Relaxed structures from a DFT study of C on Si's site near the interface of SiO2 on 4H-SiC(1-100)

They can include metastable forms and reference structures, such as a clean host or a free molecule. Learned potentials proposed many of the starting structures, and made any amorphous part.

A periodic cell (C81H4O69Si111, charge -2), relaxed in r2SCAN:
265
Lattice="12.3112 0 0 0 10.0772 0 -0.1149 0.7693 25.09" pbc="T T T"
Si 7.632 5.177 0.187
Si 4.535 5.293 0.179
C 7.771 7.083 0.206
C 1.496 7.202 0.232
C 4.613 7.207 0.16
H 3.043 10.049 0.179
Si 1.486 5.311 0.323
Si 10.758 5.157 0.363
C 10.753 7.049 0.377
Si 6.102 2.708 1.143
Si 3.035 2.799 1.135
C 6.082 4.592 1.053
C 9.159 4.556 1.134
Si 3.062 7.781 1.134
Si 6.171 7.787 1.061
Si 9.192 2.712 1.235
Si 12.304 2.667 1.169
C -0.002 4.553 1.183
C 3.042 4.695 1.189
Si 9.221 7.773 1.204
Si 12.29 7.777 1.19
C 3.051 9.649 1.202
C 6.174 9.671 1.165
C 9.2 9.669 1.186
C 12.243 9.656 1.198
Si 4.599 0.221 2.034
C 1.537 2.104 2.037
C 4.559 2.119 2.011
Si 1.508 0.212 2.053
Si 7.67 0.206 2.1
Si 10.731 0.202 2.107
C 7.637 2.102 2.07
C 10.751 2.097 2.075
Si 6.114 5.235 2.882
Si 9.184 5.228 2.926
C 6.153 7.134 2.855
C 12.293 7.12 2.946
C 3.058 7.157 2.919
Si 12.29 5.219 2.96
Si 3.052 5.269 2.955
C 9.212 7.126 2.952
Si 1.523 2.725 3.828
Si 4.575 2.729 3.812
Si 7.651 2.723 3.837
Si 10.749 2.72 3.843
C 1.521 4.615 3.844
C 4.59 4.62 3.808
C 7.644 4.612 3.804
C 10.733 4.608 3.817
Si 10.752 7.75 3.847
Si 1.52 7.766 3.836
Si 4.607 7.771 3.794
Si 7.666 7.753 3.824
C 1.508 9.654 3.827
C 4.599 9.659 3.81
C 7.669 9.642 3.852
C 10.742 9.639 3.859
Si 3.053 0.204 4.718
Si 6.124 0.206 4.726
Si 9.205 0.199 4.744
Si 12.288 0.202 4.737
C -0.018 2.099 4.709
C 3.052 2.101 4.711
C 6.112 2.1 4.7
C 9.2 2.096 4.707
Si 1.514 5.245 5.626
Si 4.588 5.247 5.596
Si 7.652 5.243 5.598
Si 10.738 5.242 5.604
C 1.515 7.14 5.61
C 4.598 7.144 5.574
C 7.662 7.137 5.595
C 10.745 7.134 5.611
Si -0.023 2.722 6.494
Si 3.048 2.725 6.499
Si 6.116 2.724 6.484
Si 9.206 2.722 6.486
C 3.058 4.617 6.502
C 6.112 4.613 6.475
C 9.199 4.612 6.471
C 12.276 4.612 6.485
Si -0.031 7.762 6.513
Si 3.06 7.763 6.499
Si 6.127 7.765 6.494
Si 9.204 7.761 6.504
C -0.024 9.649 6.504
C 9.209 9.648 6.505
C 3.049 9.651 6.49
C 6.124 9.653 6.492
C 7.662 2.098 7.344
C 1.51 2.1 7.375
C 4.585 2.103 7.364
C 10.748 2.1 7.355
Si 1.512 10.286 7.405
Si 4.583 10.285 7.391
Si 7.668 10.283 7.388
Si 10.751 10.281 7.404
Si 3.057 5.244 8.306
Si 6.109 5.244 8.262
Si 9.199 5.245 8.263
Si 12.268 5.242 8.275
C 3.059 7.141 8.274
C 6.129 7.14 8.257
C 9.201 7.139 8.269
C 12.27 7.137 8.282
Si 7.668 2.73 9.121
Si 10.755 2.724 9.145
C 1.494 4.602 9.14
C 7.647 4.617 9.089
Si 1.499 2.705 9.176
Si 4.579 2.731 9.152
C 4.598 4.621 9.208
C 10.731 4.618 9.158
Si 1.506 7.774 9.16
Si 4.607 7.761 9.176
Si 7.666 7.768 9.171
Si 10.724 7.76 9.199
C 4.584 9.649 9.15
C 10.754 9.645 9.171
C 1.509 9.658 9.178
C 7.671 9.652 9.151
C 3.059 2.102 10.028
C 6.131 2.1 9.973
C 9.212 2.089 9.962
C 12.262 2.108 10.05
Si 6.125 10.297 10.022
Si -0.031 10.292 10.106
Si 3.055 10.27 10.089
Si 9.219 10.285 10.052
Si 1.462 5.255 10.9
Si 7.647 5.251 10.861
C 1.491 7.15 10.905
C 7.662 7.156 10.944
Si 10.723 5.247 10.969
C 4.642 7.14 10.956
C 10.698 7.145 10.997
Si 4.651 5.243 11.057
Si 6.123 2.728 11.731
Si 9.231 2.685 11.736
C 9.145 4.563 11.706
Si 2.955 2.725 11.834
C 2.981 4.667 11.811
Si 3.064 7.677 11.809
Si -0.04 7.771 11.818
Si 6.146 7.844 11.839
C 6.127 9.724 11.781
C 9.22 9.687 11.835
Si 0.011 2.706 11.906
C 6.247 4.583 11.899
C 12.252 4.625 11.856
Si 9.159 7.813 11.899
C -0.036 9.624 11.894
C 3.078 9.585 11.868
C 1.512 2.022 12.628
C 7.677 2.123 12.597
C 4.58 2.19 12.645
C 10.728 2.08 12.671
Si 1.542 10.306 12.728
Si 7.663 10.339 12.687
Si 4.594 10.353 12.723
Si 10.755 10.295 12.792
O 8.783 5.1 13.004
C 2.878 5.309 13.231
O 3.097 6.729 13.175
O -0.034 7.053 13.298
Si 0.16 5.443 13.522
O 6.302 7.543 13.458
O 8.939 7.603 13.533
H 10.653 2.502 13.681
Si 7.301 4.5 13.657
O 7.892 2.907 13.809
O 1.694 5.106 13.938
O 3.855 4.763 14.006
H 4.653 9.894 14.127
Si 4.477 3.24 14.151
O 1.661 9.562 14.185
O 7.584 9.71 14.188
Si 7.591 8.058 14.356
O 10.8 9.838 14.381
O 5.897 3.829 14.711
O 11.553 5.01 14.783
O 7.295 5.545 14.913
O 3.814 2.406 15.355
Si 1.698 8.853 15.617
O 2.707 7.58 15.731
Si 11.149 9.379 15.898
O 7.548 7.912 15.966
O 0.16 8.434 15.966
Si 6.174 4.974 16.115
O 5.094 6.263 16.21
Si 11.315 4.645 16.335
O 11.01 3.053 16.448
O 9.908 8.669 16.627
Si 4.024 7.358 16.68
O 2.224 9.971 16.684
O 11.507 0.563 16.846
Si 4.086 2.892 16.885
O 4.606 8.908 16.905
O 10.048 5.404 16.973
O 5.397 3.772 17.05
O 2.903 3.941 17.226
O 0.361 4.924 17.214
Si 8.45 8.335 17.242
O 7.337 5.074 17.279
Si 11.693 2.002 17.467
Si 3.59 10.04 17.551
O 4.121 1.484 17.714
O 0.928 2.407 17.715
Si 1.464 3.933 17.885
Si 8.723 5.461 17.919
O 7.744 9.62 18.006
O 3.409 6.972 18.157
O 8.603 7.071 18.289
O 11.049 2.151 18.947
O 8.925 4.351 19.136
O 3.262 9.504 19.058
O 1.708 4.321 19.433
Si 3.388 7.935 19.454
Si 8.005 10.207 19.513
O 9.584 9.804 19.632
O 7.87 1.787 19.785
O 4.819 7.744 20.179
Si 8.555 3.253 20.29
O 2.09 7.563 20.349
O 11.706 8.166 20.321
Si 11.265 2.159 20.549
O 7.012 9.325 20.511
Si 10.682 9.375 20.73
Si 1.152 4.343 20.93
Si 0.639 7.358 21.026
O 9.875 2.764 21.107
O 0.147 3.09 21.113
O 0.371 5.759 21.125
Si 6.113 8.064 21.076
O 11.544 10.716 21.053
O 6.956 6.687 21.255
O 7.788 4.187 21.426
O 9.699 8.968 21.942
O 2.416 4.142 21.968
Si 7.817 5.646 22.158
O 9.261 6.419 22.363
O 0.67 7.952 22.521
O 5.505 8.335 22.55
Si 9.396 7.89 23.069
O 2.953 8.996 23.121
Si 2.74 4.52 23.503
Si 1.419 8.816 23.637
Si 4.488 8.94 23.62
O 7.324 5.472 23.713
O 0.779 10.329 23.692
O 4.98 10.507 23.738
O 4.093 5.432 23.757
O 7.654 0.913 23.867
O 10.501 0.882 23.898
O 1.458 5.439 23.915
O 8.024 8.254 23.907
H 10.703 5.504 24.044
O 10.678 8.127 24.046
Si 6.179 1.132 24.564
Si 11.991 1.055 24.573
Si 9.077 1.219 24.61
O 2.862 3.275 24.577
O -0.087 2.675 24.773
O 5.962 2.742 24.75
O 9.087 2.842 24.82

A periodic cell (C81H4O69Si111, charge +1, net moment 1 μB), relaxed in HSE06:
265
Lattice="12.3112 0 0 0 10.0772 0 -0.1149 0.7693 25.09" pbc="T T T"
Si 7.625 5.166 0.194
Si 4.53 5.279 0.193
C 7.766 7.07 0.213
C 4.609 7.191 0.174
H 3.037 10.023 0.194
Si 1.48 5.291 0.333
C 1.492 7.18 0.258
Si 10.749 5.142 0.368
C 10.744 7.034 0.383
Si 3.029 2.781 1.138
C 9.151 4.538 1.142
C 6.078 4.574 1.065
Si 3.059 7.758 1.147
Si 6.168 7.768 1.069
Si 12.295 2.645 1.175
Si 6.098 2.689 1.154
Si 9.185 2.693 1.242
C 12.3 4.531 1.191
C 3.036 4.674 1.202
Si 9.215 7.752 1.215
Si 12.281 7.756 1.2
C 3.044 9.625 1.218
C 9.192 9.648 1.202
C 12.235 9.634 1.216
C 6.169 9.651 1.181
Si 4.594 0.198 2.036
C 1.53 2.082 2.044
C 4.552 2.097 2.018
Si 1.5 0.189 2.056
Si 7.665 0.185 2.106
Si 10.722 0.181 2.111
C 7.634 2.081 2.083
C 10.742 2.075 2.086
Si 6.111 5.212 2.883
Si 9.178 5.206 2.924
C 3.053 7.132 2.936
C 6.149 7.111 2.869
Si 3.045 5.245 2.961
Si 12.281 5.195 2.959
C 9.206 7.101 2.965
C 12.284 7.095 2.959
Si 1.511 2.699 3.822
Si 4.57 2.702 3.804
Si 7.65 2.7 3.837
Si 10.738 2.697 3.841
C 4.585 4.593 3.815
C 7.643 4.588 3.812
C 10.724 4.584 3.825
Si 1.512 7.74 3.834
Si 4.604 7.745 3.792
Si 7.662 7.729 3.823
Si 10.745 7.725 3.846
C 1.498 9.627 3.836
C 4.594 9.633 3.819
C 1.509 4.589 3.853
C 7.666 9.616 3.862
C 10.733 9.614 3.868
Si 3.046 0.175 4.704
Si 6.122 0.179 4.715
Si 9.2 0.175 4.742
Si 12.277 0.176 4.727
C 3.042 2.071 4.704
C 6.111 2.072 4.697
C 9.197 2.072 4.726
C 12.278 2.073 4.714
Si 1.5 5.217 5.619
Si 4.586 5.218 5.585
Si 7.656 5.218 5.589
Si 10.729 5.217 5.598
C 1.506 7.11 5.621
C 4.594 7.113 5.584
C 7.661 7.109 5.605
C 10.739 7.107 5.622
Si 3.037 2.693 6.467
Si 6.121 2.693 6.457
Si 9.202 2.698 6.492
Si 12.266 2.696 6.479
C 3.047 4.584 6.497
C 6.118 4.581 6.468
C 9.2 4.587 6.491
C 12.259 4.585 6.5
Si 3.055 7.73 6.485
Si 6.126 7.735 6.482
Si 9.2 7.736 6.497
Si 12.273 7.732 6.504
C 3.041 9.618 6.488
C 6.126 9.621 6.491
C 9.206 9.623 6.514
C 12.273 9.62 6.505
C 1.486 2.064 7.348
C 4.584 2.062 7.321
C 7.657 2.071 7.356
C 10.742 2.08 7.398
Si 1.5 10.248 7.371
Si 4.583 10.244 7.355
Si 7.664 10.255 7.375
Si 10.743 10.258 7.396
Si 6.124 5.212 8.227
Si 3.049 5.207 8.274
Si 9.202 5.221 8.265
Si 12.244 5.214 8.273
C 3.055 7.101 8.281
C 6.134 7.102 8.262
C 9.201 7.113 8.28
C 12.261 7.104 8.296
Si 1.473 2.675 9.105
Si 4.588 2.685 9.063
Si 7.657 2.7 9.117
C 1.476 4.569 9.132
C 7.652 4.588 9.103
Si 1.503 7.726 9.141
C 4.592 9.59 9.129
Si 10.739 2.705 9.178
C 4.606 4.579 9.154
C 10.72 4.598 9.226
Si 4.612 7.712 9.154
Si 7.666 7.743 9.157
Si 10.72 7.742 9.185
C 1.488 9.606 9.159
C 7.671 9.627 9.152
C 10.747 9.63 9.179
C 3.041 1.984 9.864
C 6.098 2.058 9.95
C 9.187 2.076 10.021
Si 3.052 10.179 9.999
Si 6.118 10.254 9.995
Si 9.208 10.27 10.044
C -0.027 2.09 10.096
Si -0.035 10.263 10.078
Si 7.647 5.234 10.843
Si 1.457 5.221 10.893
C 1.502 7.106 10.933
C 7.666 7.135 10.947
Si 4.67 5.202 10.972
Si 10.704 5.257 11.027
C 4.647 7.094 10.977
C 10.702 7.148 11.006
Si 3.015 2.631 11.537
C 3.037 4.481 11.482
Si 6.06 2.676 11.689
Si 9.197 2.685 11.787
C 6.208 4.54 11.843
C 9.111 4.567 11.801
Si 3.074 7.657 11.758
Si -0.042 7.775 11.795
C 3.066 9.538 11.828
C 6.117 9.688 11.773
C 9.212 9.696 11.836
Si -0.031 2.735 11.901
C -0.033 4.641 11.941
Si 6.169 7.811 11.853
Si 9.16 7.823 11.878
C -0.028 9.629 11.881
C 1.593 2.053 12.622
C 4.482 2.137 12.574
C 7.589 2.122 12.622
C 10.725 2.087 12.708
Si 1.552 10.223 12.695
Si 4.58 10.303 12.677
Si 7.641 10.339 12.662
Si 10.749 10.291 12.792
O 8.675 4.943 13.156
O 3.189 6.718 13.264
O -0.018 7.119 13.307
Si 7.131 4.433 13.509
O 6.38 7.524 13.483
O 8.965 7.575 13.509
Si 0.111 5.534 13.576
H 10.667 2.482 13.731
C 2.876 5.588 13.767
O 2.062 2.617 13.889
O 7.303 2.825 13.862
Si 3.667 2.955 14.013
O 3.786 4.71 14.032
O 1.693 5.314 14.143
H 4.624 9.885 14.093
O 1.719 9.741 14.227
O 7.611 9.751 14.181
Si 7.662 8.129 14.342
O 10.828 9.824 14.36
O 6.47 5.064 14.805
O 11.545 5.103 14.834
O 4.249 2.463 15.391
O 2.827 7.781 15.714
Si 1.768 9.028 15.674
O 7.675 7.87 15.931
Si 11.204 9.446 15.898
O 0.249 8.541 15.969
Si 11.409 4.731 16.412
Si 6.148 5.223 16.379
O 11.072 3.156 16.481
O 5.125 6.482 16.464
O 9.973 8.741 16.634
O 11.578 0.676 16.746
O 2.303 10.135 16.733
Si 4.025 7.595 16.823
Si 4.234 2.989 16.919
O 4.655 9.098 17.039
O 5.527 3.91 17.09
O 2.985 3.988 17.103
O 7.566 5.308 17.068
O 10.211 5.527 17.108
O 0.508 4.997 17.18
Si 8.518 8.398 17.253
Si 11.76 2.07 17.467
O 0.999 2.478 17.686
Si 3.624 10.213 17.68
O 4.205 1.641 17.803
Si 1.576 3.98 17.874
Si 8.844 5.571 17.978
O 7.78 9.669 17.98
O 3.276 7.202 18.202
O 8.673 7.166 18.33
O 11.109 2.144 18.927
O 8.856 4.393 19.101
O 3.257 9.688 19.164
O 1.859 4.338 19.41
Si 8.012 10.241 19.519
Si 3.352 8.106 19.552
O 9.582 9.831 19.653
O 7.879 1.825 19.775
O 4.816 7.83 20.156
Si 8.548 3.291 20.292
O 2.075 7.728 20.432
O 11.694 8.211 20.367
Si 11.293 2.201 20.536
O 7.006 9.356 20.485
Si 10.666 9.417 20.775
Si 1.226 4.373 20.897
O 9.909 2.85 21.047
O 0.197 3.136 21.026
O 0.443 5.791 21.034
O 11.52 0.69 21.077
Si 0.627 7.402 21.065
Si 6.108 8.106 21.084
O 6.928 6.714 21.248
O 7.782 4.225 21.408
O 2.445 4.159 21.968
O 9.679 8.998 21.973
Si 7.793 5.677 22.164
O 9.233 6.449 22.356
O 5.486 8.366 22.544
O 0.64 7.91 22.583
Si 9.376 7.904 23.088
O 2.937 8.98 23.147
Si 2.747 4.513 23.517
Si 4.473 8.939 23.639
O 7.314 5.48 23.715
Si 1.409 8.798 23.669
O 0.763 10.304 23.712
O 4.094 5.422 23.777
O 4.963 10.501 23.769
O 7.645 0.898 23.887
O 10.49 0.868 23.921
O 1.458 5.42 23.927
O 8.005 8.244 23.934
H 10.684 5.497 24.047
O 10.65 8.116 24.071
Si 11.978 1.035 24.589
Si 6.173 1.119 24.579
Si 9.067 1.204 24.627
O 2.86 3.263 24.585
O -0.095 2.651 24.789
O 5.961 2.725 24.769
O 9.078 2.824 24.835

A periodic cell (C81H4O69Si111), relaxed in HSE06:
265
Lattice="12.3112 0 0 0 10.0772 0 -0.1149 0.7693 25.09" pbc="T T T"
Si 7.626 5.159 0.192
Si 4.529 5.273 0.194
C 7.767 7.065 0.21
C 4.609 7.186 0.171
H 3.037 10.02 0.194
Si 1.48 5.286 0.336
C 1.491 7.175 0.258
Si 10.748 5.137 0.373
C 10.744 7.029 0.385
Si 3.028 2.777 1.143
C 9.15 4.533 1.145
C 6.078 4.569 1.064
Si 3.058 7.754 1.147
Si 6.168 7.763 1.069
Si 12.295 2.64 1.179
Si 6.097 2.684 1.157
Si 9.184 2.688 1.247
C 12.3 4.527 1.193
C 3.036 4.671 1.203
Si 9.214 7.747 1.216
Si 12.281 7.751 1.202
C 3.044 9.622 1.217
C 6.169 9.646 1.181
C 9.191 9.643 1.204
C 12.235 9.629 1.217
Si 4.593 0.194 2.04
C 1.529 2.078 2.047
C 4.551 2.093 2.02
Si 1.5 0.185 2.06
Si 7.664 0.181 2.11
Si 10.722 0.177 2.115
C 7.632 2.077 2.086
C 10.742 2.071 2.088
Si 6.11 5.208 2.886
Si 9.176 5.202 2.93
C 3.053 7.129 2.933
C 6.148 7.107 2.866
Si 3.044 5.242 2.964
Si 12.28 5.191 2.964
C 9.205 7.098 2.964
C 12.284 7.091 2.959
Si 1.511 2.696 3.828
Si 4.569 2.7 3.81
Si 7.648 2.696 3.843
Si 10.738 2.693 3.847
C 4.585 4.591 3.816
C 7.639 4.584 3.815
C 10.723 4.581 3.827
Si 1.511 7.737 3.837
Si 4.603 7.742 3.795
Si 7.661 7.725 3.825
Si 10.744 7.721 3.85
C 1.498 9.625 3.836
C 4.593 9.631 3.818
C 1.509 4.586 3.854
C 7.665 9.613 3.863
C 10.733 9.61 3.869
Si 3.045 0.173 4.71
Si 6.12 0.176 4.721
Si 9.199 0.171 4.746
Si 12.277 0.174 4.733
C 3.041 2.069 4.708
C 6.108 2.07 4.702
C 9.196 2.068 4.726
C 12.278 2.071 4.718
Si 1.5 5.215 5.626
Si 4.583 5.216 5.592
Si 7.65 5.215 5.597
Si 10.729 5.214 5.604
C 1.506 7.109 5.618
C 4.593 7.112 5.58
C 7.66 7.107 5.601
C 10.739 7.104 5.619
Si 3.035 2.693 6.476
Si 6.115 2.692 6.468
Si 9.201 2.694 6.497
Si 12.268 2.694 6.488
C 3.047 4.584 6.5
C 6.11 4.58 6.477
C 9.195 4.584 6.487
C 12.26 4.584 6.503
Si 3.054 7.729 6.489
Si 6.126 7.733 6.483
Si 9.2 7.732 6.499
Si 12.272 7.73 6.509
C 3.041 9.618 6.487
C 6.122 9.621 6.492
C 9.205 9.62 6.513
C 12.274 9.618 6.506
C 4.578 2.065 7.333
C 1.488 2.065 7.357
C 7.656 2.068 7.356
C 10.742 2.076 7.398
Si 1.501 10.249 7.381
Si 4.579 10.248 7.364
Si 7.663 10.252 7.379
Si 10.743 10.254 7.401
Si 6.107 5.212 8.247
Si 3.046 5.209 8.284
Si 9.197 5.217 8.265
Si 12.249 5.212 8.284
C 3.055 7.104 8.273
C 6.133 7.104 8.252
C 9.201 7.109 8.275
C 12.263 7.105 8.29
Si 1.474 2.677 9.122
Si 4.58 2.689 9.085
Si 7.653 2.696 9.121
C 1.483 4.567 9.142
C 7.646 4.584 9.099
Si 1.506 7.73 9.148
C 4.585 9.602 9.13
C 7.67 9.622 9.149
Si 10.74 2.701 9.185
C 4.587 4.578 9.186
C 10.713 4.594 9.212
Si 4.612 7.719 9.151
Si 7.665 7.737 9.157
Si 10.721 7.735 9.188
C 1.494 9.615 9.16
C 10.747 9.624 9.177
C 3.035 2.029 9.914
C 6.099 2.056 9.95
C 9.185 2.07 10.018
Si 3.051 10.194 10.031
Si 6.117 10.252 9.997
Si 9.208 10.264 10.046
C -0.027 2.08 10.101
Si -0.034 10.255 10.083
Si 7.635 5.225 10.844
Si 1.454 5.223 10.893
C 1.5 7.107 10.911
C 4.663 7.098 10.934
C 7.67 7.126 10.94
Si 4.635 5.211 11.003
Si 10.697 5.246 11.019
C 10.702 7.139 10.998
Si 3.005 2.695 11.602
Si 6.051 2.666 11.697
Si 9.195 2.677 11.789
C 6.198 4.534 11.842
C 2.988 4.622 11.789
C 9.102 4.557 11.789
Si 3.091 7.594 11.79
Si -0.032 7.75 11.799
Si 6.166 7.8 11.839
C 3.067 9.506 11.828
C 6.121 9.675 11.766
C 9.212 9.688 11.834
Si -0.027 2.733 11.913
C 12.249 4.626 11.891
Si 9.165 7.812 11.871
C -0.03 9.612 11.876
C 1.597 2.031 12.647
C 4.489 2.102 12.566
C 7.588 2.113 12.622
C 10.722 2.076 12.707
Si 1.558 10.201 12.684
Si 4.574 10.284 12.663
Si 7.638 10.329 12.66
Si 10.755 10.281 12.787
O 8.671 4.934 13.144
C 2.937 5.254 13.231
O 3.257 6.625 13.156
O -0.005 7.079 13.294
Si 7.126 4.429 13.503
Si 0.201 5.481 13.539
O 6.386 7.51 13.467
O 8.971 7.564 13.502
H 10.664 2.468 13.73
O 2.104 2.492 13.933
O 7.303 2.821 13.861
O 1.743 5.163 13.916
Si 3.713 2.905 14.041
O 3.856 4.566 14.028
H 4.634 9.864 14.078
O 1.701 9.711 14.217
O 7.613 9.734 14.178
Si 7.662 8.11 14.329
O 10.834 9.818 14.359
O 6.526 5.075 14.817
O 11.615 5.075 14.812
O 4.277 2.341 15.412
O 2.828 7.756 15.704
Si 1.776 8.998 15.656
O 7.682 7.846 15.921
Si 11.215 9.429 15.89
O 0.254 8.523 15.975
Si 11.445 4.71 16.375
Si 6.151 5.192 16.377
O 11.099 3.133 16.463
O 5.138 6.45 16.491
O 9.979 8.726 16.623
O 2.311 10.111 16.718
O 11.575 0.651 16.761
Si 4.016 7.551 16.803
Si 4.254 2.927 16.91
O 4.655 9.052 17.046
O 3.007 3.924 17.12
O 5.542 3.86 17.065
O 7.555 5.279 17.105
O 10.222 5.49 17.066
O 0.522 4.965 17.193
Si 8.529 8.371 17.236
Si 11.767 2.053 17.461
O 1.003 2.446 17.715
Si 3.628 10.176 17.669
O 4.225 1.595 17.83
Si 1.595 3.948 17.871
Si 8.868 5.544 17.955
O 7.789 9.641 17.975
O 3.268 7.161 18.194
O 8.706 7.141 18.314
O 11.097 2.135 18.92
O 8.897 4.376 19.098
O 3.244 9.65 19.154
O 1.872 4.323 19.411
Si 3.351 8.071 19.532
Si 8.018 10.223 19.506
O 9.587 9.813 19.651
O 7.891 1.81 19.766
O 4.817 7.805 20.147
Si 8.566 3.278 20.279
O 2.086 7.694 20.438
O 11.701 8.193 20.367
Si 11.298 2.185 20.524
O 7.008 9.342 20.478
Si 10.675 9.402 20.768
Si 1.231 4.356 20.89
O 0.201 3.118 21.021
O 0.442 5.771 21.041
O 11.531 0.674 21.066
O 9.915 2.827 21.053
Si 0.634 7.382 21.063
Si 6.105 8.094 21.073
O 6.93 6.704 21.252
O 7.796 4.216 21.397
O 2.442 4.145 21.973
O 9.69 8.989 21.972
Si 7.801 5.666 22.158
O 9.238 6.442 22.355
O 5.481 8.361 22.533
O 0.645 7.9 22.58
Si 9.379 7.897 23.086
O 2.936 8.979 23.149
Si 2.744 4.505 23.519
Si 4.474 8.933 23.634
O 7.322 5.469 23.712
Si 1.407 8.791 23.668
O 0.759 10.297 23.712
O 4.091 5.415 23.778
O 4.967 10.494 23.766
O 7.646 0.894 23.889
O 10.489 0.863 23.924
O 1.457 5.414 23.93
O 8.007 8.238 23.93
H 10.682 5.492 24.052
O 10.652 8.108 24.071
Si 11.978 1.03 24.592
Si 6.173 1.113 24.581
Si 9.067 1.2 24.631
O 2.859 3.258 24.589
O -0.095 2.645 24.791
O 5.96 2.72 24.77
O 9.077 2.819 24.838
